Calculated properties

crystal, space group, system, method, remark, result
cyclo[C(CHC)CHCHCHCHCH]* + * → cyclo[C(CC)CHCHCHCHCH]* + H* over Mo(111), -, -, harmonic transition-state theory on r2SCAN+rVV10//rev-vdW-DF2, the same calculation in rev-vdW-DF2 missed its lab check on barriers, "log10 of the forward rate constant in s⁻¹ (200 °C) 5.4; log10 of the forward rate constant in s⁻¹ (300 °C) 6.9; log10 of the forward rate constant in s⁻¹ (400 °C) 7.9; log10 of the backward rate constant in s⁻¹ (300 °C, per site at unit coverages) 3.4"
a Si dangling bond (backed by three O) near the interface of SiO2 on the polar faces of 4H-SiC, -, "4.6 Å into the amorphous SiO2 from interface 1, the Si face, (0001), of 4H-SiC against SiO2, total charge 0, reaction: Si-H + HF → Si-F + H2", r²SCAN, one path at one site in one model; not checked against measurements, forward barrier 1.58 eV; reverse barrier 2.68 eV; reaction energy (final less initial state) -1.10 eV
monoclinic P21/c Hf0.5Zr0.5O2 doped with 9.38% Ge on the cation sites, -, "fully relaxed, single Zr15Hf14Ge3O64 SQS", GGA-PBEsol, not checked against measurements, energy relative to the polar Pca21 phase -44.2 meV per formula unit
γ-InSe, R3m, "Ge at the Se position, Wyckoff 3a site, 3-fold coordinated by In, mean neighbour distance 2.65 Å", r2SCAN+rVV10, -, "distance from the Ge atom to its nearest neighbour, In (charge -1) 2.60 Å; displacement of the Ge atom from the lattice site (charge -1) 0.28 Å; distance from the Ge atom to its nearest neighbour, In (charge -2) 2.62 Å; displacement of the Ge atom from the lattice site (charge -2) 0.54 Å"
one Au atom on a substrate-free 1T-HfS2 single layer with an isolated S vacancy in the upper atomic plane of S, -, -, HSE06+rVV10 on r2SCAN+rVV10 geometries, the same calculation in r2SCAN+rVV10 missed its lab check, "binding energy (at its deepest site, against the free atom, positive if bound) 4.51 eV; energy relative to the free atom (at the transition state for passing through) -0.49 eV; energy relative to an adatom on the pristine sheet (at its deepest site) -3.50 eV; energy relative to an adatom on the pristine sheet (at the transition state for passing through) 0.52 eV"
single H substituting for one O in amorphous In–Zn oxide of composition In:Zn = 2:1, -, "net charge 0, bond lengths: H-Zn 1.66/1.91 Å, H-In 2.35 Å, closest H-O contact: 2.60 Å", r²SCAN, a learned potential made the glass, Bader charge of H -0.46 e
single Rh atom on free-standing monolayer 1H-TaS2 with a single Ta vacancy, -, -, r2SCAN+rVV10 on rev-vdW-DF2 geometries, "not checked against measurements; a trap on the path costs more to leave; leaving the opening costs more; noisy, as this method makes the sheet falsely magnetic", barrier to pass through the sheet from where it lands 0.08 eV
gas-phase reaction Ge(OtBu)4 → Ge(OH)(OtBu)3 + Me2C=CH2, -, -, PBE0-D3(BJ), not checked against measurements, activation enthalpy at 298 K (one step) 221.2 kJ/mol; activation entropy at 298 K and 1 bar (one step) 24 J/(mol K)
clean Si(100)-p(2×2) buckled-dimer surface after addition of 3.4 HCl per nm², -, "recoil ejection of SiCl from the surface, one run with SiCl recoiling as a unit at an initial 10.13 eV along the outward normal, bound to the surface by 3 Si–Si bonds, its Si starting 1.95 Å below the uppermost atom, 1.18 nm² supercell at 0 K", r2SCAN molecular dynamics, -, gain in potential energy (at 111.53 fs) 7.85 eV; gain in potential energy (at 142.33 fs) 8.11 eV
Ir(C2H4)2(acac) adsorbed on Ir(111), -, acac: acetylacetonate, optB88-vdW//rev-vdW-DF2, the same calculation in rev-vdW-DF2 missed its lab check on binding energies, harmonic free energy of adsorption at 10 Pa (200 °C) -0.91 eV; harmonic free energy of adsorption at 10 Pa (300 °C) -0.58 eV; harmonic free energy of adsorption at 10 Pa (400 °C) -0.25 eV
gas-phase dissociation Si(OMe)3(StBu)⁻ (in loosely held pieces) → Si(OMe)3 + StBu⁻, -, -, ωB97M-V//ωB97X-D3(BJ), not checked against measurements, dissociation energy at 0 K 2.44 eV
t-Hf0.5Zr0.5O2 (space group P42/nmc) co-doped with 6.25% Y and 6.25% Gd on cation sites plus 3.12% compensating V_O per O site, -, "fully relaxed, single Hf14Zr14Y2Gd2O62 SQS", HSE, "not checked against measurements; the tetragonal cell is distorted, and is tetragonal only on average; nearer to cubic than to tetragonal", mean optical permittivity 4.48
"Si0.5Ge0.5(100)-(2×1), initially with one H on each dimer atom, in which 1.6 H per nm² have been swapped for Br", -, "reaction H(surface) + 1/2 Br2(g) → Br(surface) + 1/2 H2(g), in-plane supercell area: 1.23 nm2", rev-vdW-DF2//r2SCAN+rVV10, r2SCAN+rVV10 missed its lab check on metals; one random arrangement of the alloy, mean reaction energy (from zero up to this coverage) -1.37 eV
the gas-phase reaction Hf(NEt2)4 + NH3 → Hf(NH2)(NEt2)3 + HNEt2, -, -, ωB97M-V//PBE0-D3(BJ), not checked against measurements, reaction enthalpy at 298 K 2.5 kJ/mol; Gibbs energy of reaction at 298 K and 1 bar -10 kJ/mol; Gibbs energy of reaction at 500 K and 1 bar -21 kJ/mol; Gibbs energy of reaction at 700 K and 1 bar -32 kJ/mol
gaseous MgCp2, -, name: bis(cyclopentadienyl)magnesium, PBE0-D3(BJ)//ωB97X-D3(BJ), not checked against measurements; the ion is at best metastable, adiabatic electron affinity -0.26 eV; anion vertical detachment energy 1.16 eV
β-Ga2O3, C2/m, "Co on Ga's site, charge +1, spin 1/2, on the Ga site with 6 O at a mean 2.00 Å, about Cs symmetry, nucleus: Ga with 4 O at 1.82 to 1.90 Å, 3.3 Å from the atom with the most spin", PBEsol on HSE06 geometries, -, quadrupole coupling eQVzz/h of ⁶⁹Ga 16.7 MHz; net spin on the atom (in its Voronoi cell) 0.002 electrons
MgO, Fm-3m, "P on O's site, charge +2, spin 1/2, about C2 symmetry, nucleus: O with 1 P at 1.74 Å and 4 Mg at 2.07 to 2.26 Å, 1.74 Å from the atom with the most spin", HSE, this charge is never the stable one, net p spin on the atom (in its PAW sphere) 0.030 electrons
electron-impact fragmentation of IrH(CO)2 gas into the anion IrH(CO)⁻ and the cation CO⁺, -, -, CCSD(T)//ωB97X-D3(BJ), "not checked against measurements; includes a large, rough spin-orbit shift", thermochemical threshold energy at 0 K 13.94 eV
clean RuAl(110) surface, -, "F atom (bonded to Si) of intact adsorbed SiF4, surface coverage 1.00 nm⁻²", r2SCAN+rVV10, "partly dissociated, with a bond stretched by over 18%; at best metastable, as a reacted form is lower", bond length F-Si 1.58 Å; height above the adsorbate-free surface's top heavy atom 3.4 Å
bare (101) surface of anatase TiO2, -, "Cl atom (in Cl3Hf; bonded to Hf, and to Ti of the surface; one of 2 alike) of the adsorbed product of the step HfCl4 → HfCl3* + Cl*, surface coverage 0.86 nm⁻²", HSE06 ΔSCF on r2SCAN+rVV10 geometries, "its lab check passed, but had no case like this; the product may have lower forms", "core-level Cl 2p3/2 binding energy (from the vacuum level of the adsorbate-free surface, calibrated to one measured line) 203.81 eV"
neutral Ne atom interacting with a neutral Cr atom in vacuum, -, "lowest state identified, atoms colliding head-on, vs. initial relative kinetic energy", scalar-relativistic MP2, not checked against measurements, distance of closest approach (at 1 eV) 1.952 Å; distance of closest approach (at 3 eV) 1.652 Å; distance of closest approach (at 10 eV) 1.352 Å; distance of closest approach (at 30 eV) 1.106 Å; distance of closest approach (at 100 eV) 0.814 Å; distance of closest approach (at 300 eV) 0.586 Å
alpha-Al2O3, R-3c, "interstitial W, in the growth that favours it most, with chemical potentials relative to the elements of 0 eV for W", r2SCAN with HSE06 band edges, a lower state may be missing; not checked against measurements, formation energy with Fermi level at valence band top (charge +2) 2.19 eV; formation energy with Fermi level at valence band top (charge +1) 7.72 eV; formation energy with Fermi level at valence band top (charge 0) 14.03 eV; formation energy with Fermi level at valence band top (charge -1) 21.49 eV; formation energy with Fermi level at valence band top (charge -2) 28.47 eV
one O2 molecule on free-standing pristine monolayer 1H-MoS2, -, physisorbed, HSE06-D3(BJ) on r2SCAN+rVV10 geometries, -, net spin moment 2 μB; calculated gap between the filled and empty levels at Γ (in a periodic sheet of 81 atoms) 2.17 eV
tetragonal LaSi2, I4_1/amd, Si vacancy, RPBE, the same calculation in r2SCAN missed its lab check on diffusion in compounds, "migration barrier (in the basal plane) 0.42 eV; activation energy of diffusion, formation plus migration (in the basal plane, stoichiometric crystal at 300 °C) 1.14 eV; migration barrier (along c) 0.48 eV; activation energy of diffusion, formation plus migration (along c, stoichiometric crystal at 300 °C) 1.20 eV"
gaseous SbF2⁻, -, "singlet, anion of: antimony difluoride", ωB97M-V//ωB97X-D3(BJ), -, electronic energy of the triplet relative to the singlet 0.31 eV
the gas-phase dissociative ionization e⁻ + C2F5COF → C2F5 + FCO⁺ + 2 e⁻, -, parent molecule: pentafluoropropionyl fluoride, ωB97M-V//ωB97X-D3(BJ), -, thermochemical threshold energy at 0 K 13.05 eV
Ni3Sn-type La3Al, P6_3/mmc, structure optimized with r2SCAN, PBEsol + Boltzmann transport with a constant mean free path, not checked against measurements, "transverse orbital magnetoresistance Δρ/ρ (averaged over three axes, with field times mean free path at 100 T nm) 3.2 %; transverse orbital magnetoresistance Δρ/ρ (averaged over three axes, with field times mean free path at 1000 T nm) 53 %; longitudinal orbital magnetoresistance Δρ/ρ (averaged over three axes, with field times mean free path at 100 T nm) 1.4 %; longitudinal orbital magnetoresistance Δρ/ρ (averaged over three axes, with field times mean free path at 1000 T nm) 19 %"
rock salt TaC, -, Cr at the Ta position, GGA-PBEsol, not checked against measurements, isotropic principal value of the elastic dipole (positive if it expands the crystal) -7.5 eV
a-InGaZnO4 (cooling rate 270 K/ps), -, "Ga atom (neighbours O at 1.80, 1.81 and 1.90 Å; nearest metal Ga at 2.83 Å; 1.53 Å from the defect) with the most spin in its sphere at an O vacancy (charge +1; the missing O was bonded to 1 In and 2 Ga; nearest metals Ga at 1.5 Å, Ga at 1.7 Å, In at 2.4 Å, In at 3.4 Å and In at 3.7 Å)", HSE06 on r2SCAN geometries, a learned potential made the glass; this form is never the stable one in HSE06, net s spin on the atom (in its PAW sphere) 0.069 electrons; net p spin on the atom (in its PAW sphere) 0.090 electrons; net d spin on the atom (in its PAW sphere) 0.010 electrons
W(110) (clean surface), -, "reaction MoOCl4 → MoOCl3* + Cl* at a full inhibitor layer of acetylacetone (enol) (bound by Hacac → C5H7O2* + ½ H2; 2.7 per nm²), less one molecule per cell,, A = 1.48 nm², P = 10 Pa", transition-state theory on rev-vdW-DF2//r2SCAN+rVV10, not checked against measurements; with estimated vibrations, log10 of the rate constant of the reaction from the adsorbed state in s⁻¹ (400 °C) 5.0
free-standing (111) slab of polar orthorhombic (Pca21) Hf0.5Zr0.5O2 with 3 cation layers, -, "polar axis along c, alternating Hf and Zr planes, 4 H2O adsorbed on each surface and 1 H⁺ transferred from the positive to the negative surface per 45 Å² cell", one-shot HSE06 on r2SCAN+rVV10 orbitals and geometries, not checked against measurements; some molecules are loosely bound and turn easily; sensitive to the arrangement of H; the k-mesh can miss a band edge, ionisation energy (polarization's positive face) 7.00 eV; ionisation energy (polarization's negative face) 6.14 eV; electron affinity (polarization's positive face) 1.36 eV; electron affinity (polarization's negative face) 0.51 eV; calculated band gap (counting any surface states) 5.64 eV
rhombohedral Pb2ZrTiO6, R3m, "In at the Pb position, Wyckoff 3a site with 9 O neighbours, mean distance 2.77 Å, under the most favourable growth conditions, Δμ_In = -0.89 eV and Δμ_Pb = 0 eV relative to the elemental phases", r2SCAN with HSE06 band edges, not checked against measurements, formation energy with Fermi level at valence band top (charge +1) -0.62 eV; formation energy with Fermi level at valence band top (charge 0) 1.99 eV; formation energy with Fermi level at valence band top (charge -1) 3.97 eV; formation energy with Fermi level in mid gap 1.32 eV